DFT results

PdPt2Sn4 (space group Cm) / DFT (PBEsol) / longitudinal wave velocity of the polycrystalline aggregate 3.908 km/s / transverse elastic wave velocity in the polycrystal 1.874 km/s / Debye temperature from elastic constants 229.8 K